Computed values

| formula | symmetry | system | theory | strain energy per atom [meV/atom] | σ_shear [GPa] |
|---|---|---|---|---|---|
| In4Ga4S3Se5 | P3m1 | +2.25% [1-100]/[0001] shear strain | PBE+D3(BJ) | 0.356 | 0.194 |